First-principles data

Within PBEsol, B3AlP3As in Amm2 (at 1.5 GPa) is found to have a D(E) averaged from about 0.2 eV below to about 0.2 eV above E_F of 0.065 states/eV per atom.

V3PdCu in I4mm was studied in r2SCAN+SOC, where its D(E) averaged from about 0.2 eV below to about 0.2 eV above E_F equals 0.830 states/eV per atom.

Within PBEsol, cubic VIr3 in #221 is found to have a D(E) averaged from about 0.2 eV below to about 0.2 eV above E_F of 0.564 states/eV per atom, an average electron speed at the Fermi level of 4.690 10⁵ m/s, a G_H of 234.6 GPa, a polycrystalline Young's modulus (Hill) of 577.5 GPa, an elastic constant C11 of 587.1 GPa and an elastic constant C12 of 242.6 GPa.

Within HSE06, A15 V3Ge in #223 (-1.2% axial strain in the [110] direction) is found to have a D(E) averaged from about 0.2 eV below to about 0.2 eV above E_F of 0.803 states/eV per atom, a total energy per atom referenced to zero strain of -1.555 meV atom⁻¹ and a stress along the uniaxial loading direction (positive for tension) of -0.584 GPa.

orthorhombic CuPtAl2 in #47 (lattice fixed to that of IrPtAl2) was studied in r2SCAN, where its D(E) averaged from about 0.2 eV below to about 0.2 eV above E_F equals 0.290 states/eV per atom, its average electron speed at the Fermi level equals 8.161 10⁵ m/s, its direction-averaged Drude plasma frequency equals 6.727 eV and its orientation-averaged ρλ product equals 10.14 10⁻¹⁶ Ω m².

tetragonal Ti2PdNiZn2In2 in #115 was studied in r2SCAN+rVV10, where its D(E) averaged from about 0.2 eV below to about 0.2 eV above E_F equals 0.477 states/eV per atom.

Ba2Sc2P2O in I4/mmm was studied in HSE06, where its D(E) averaged from about 0.2 eV below to about 0.2 eV above E_F equals 0.455 states/eV per atom.

tetragonal YAgAu2 in #123 (lattice fixed to that of YRhAu2) was studied in r2SCAN, where its D(E) averaged from about 0.2 eV below to about 0.2 eV above E_F equals 0.570 states/eV per atom and its average electron speed at the Fermi level equals 6.017 10⁵ m/s.

Within HSE06, CaPdCu in Imma is found to have a D(E) averaged from about 0.2 eV below to about 0.2 eV above E_F of 0.259 states/eV per atom.

tetragonal Ta2Se in #129 ((001) in-plane biaxial strain of +2%) was studied in HISS, where its D(E) averaged from about 0.2 eV below to about 0.2 eV above E_F equals 0.475 states/eV per atom.

Within r2SCAN, tetragonal iron palladium (FePd) in #141 ((001) in-plane biaxial strain of -0.5%) is found to have a D(E) averaged from about 0.2 eV below to about 0.2 eV above E_F of 0.904 states/eV per atom, an average electron speed at the Fermi level of 3.131 10⁵ m/s, a spin polarization near the Fermi level of -72.70 %, a maximum spin magnetic moment on a single atom of 3.282 μ_B, a total energy per atom referenced to zero strain of 0.406 meV atom⁻¹ and an avg. in-plane stress (+ = tension) of -0.988 GPa. In experiments on unstrained FePd (P4/mmm), the ordered moment is 2.9 μB (for Fe, neutron diffraction).

Within LDA, trigonal Zr4CN3 in #164 is found to have a D(E) averaged from about 0.2 eV below to about 0.2 eV above E_F of 0.278 states/eV per atom.